Calculated properties

methylated a-SiO₂ representing SiOCH, with surface densities of 2.8 nm⁻² for Si-CH₃ and 1.4 nm⁻² for OH, reaction O-H* + Mo(NtBu)2(NMe2)2 → O-Mo(NtBu)2(NMe2)* + HNMe2 (Mo(NtBu)2(NMe2)2 = bis(tert-butylimido)bis(dimethylamido)molybdenum), 1.45 nm² cell, gas at 10 Pa; transition-state theory on optB88-vdW//r²SCAN+rVV10 (remark: r2SCAN+rVV10 missed its lab check on sticking probabilities; one patch of a glass that a learned potential made; the slab may have a lower form); Arrhenius activation energy for reaction from the adsorbed state (250 °C) 0.16 eV; log10 k_fwd (k_fwd in s⁻¹, adsorbed reactant) at 250 °C 10.9; log10 of the back-reaction rate constant in s⁻¹ at 250 °C 6.1; base-10 logarithm of the reactive sticking coefficient, 250 °C 0.0
non-crystalline Si₃N₄ with 4.3 surface NH₂ and 4.3 surface NH per square nanometer, reaction C5H9O2* + H2O → tBuCOOH + OH* at a full inhibitor layer of pivalic acid (bound by tBuCOOH + NH2* → C5H9O2* + NH3; 3.4 per nm²), 1.16 nm² cell, gas at 10 Pa; transition-state theory on ωB97M-V//r²SCAN+rVV10 (remark: r2SCAN+rVV10 missed its lab check on layers' densities and losses; a higher saddle may lie on the way; its edge-sharing tetrahedra may be unusually reactive; one patch of a glass that a learned potential made; the slab has a lower form); Arrhenius activation energy for reaction from the adsorbed state (250 °C) 1.01 eV; log10 k_fwd (k_fwd in s⁻¹, adsorbed reactant) at 250 °C 1.5; log10 of the back-reaction rate constant in s⁻¹ at 250 °C -3.1; base-10 logarithm of the reactive sticking coefficient, 250 °C -11.7
a-Al₂O₃ with a surface OH coverage of 7.2 per nm², reaction C6H4N3* + H2 → benzotriazole + H* at a full inhibitor layer of benzotriazole (bound by benzotriazole + OH* → C6H4N3* + H2O; 3.6 per nm²), 1.11 nm² cell, gas at 10 Pa; transition-state theory on HSE06-D3(BJ)//r²SCAN+rVV10 (remark: r2SCAN+rVV10 missed its lab check on layers' densities and losses; includes a surface proton's move; one patch of a glass that a learned potential made; other bonds change too; the slab has a lower form); Arrhenius activation energy for reaction from the adsorbed state (250 °C) 1.53 eV; log10 k_fwd (k_fwd in s⁻¹, adsorbed reactant) at 250 °C -3.9